First-principles data

We ran rev-vdW-DF2 on N2 adsorbed on Ru(0001) precovered with 1.9 chd per nm² (1.59 nm² cell, chd: 1,3-cyclohexadiene) and found that its shortest N-Ru distance (adsorbate N, surface Ru) is 1.94 Å and its d(N–N) in the adsorbate is 1.13 Å.